Within PET-MAD-S 1.6+D3(BJ) (machine-learned potential), Sn2Ti3HfC6 [P3m1, trigonal] is found to have a lowest zone-center optical phonon frequency (negative if imaginary) of 52.83 cm⁻¹, a κ_l,avg (300 K) of 47.55 W/mK, a lattice thermal conductivity κ_⊥ (normal to c) at room temperature of 61.09 W/mK, a phonon thermal conductivity along the c-axis at room temperature of 20.45 W/mK and a direction-averaged lattice contribution to the thermal conductivity at room temperature with every element isotopically pure of 55.73 W/mK.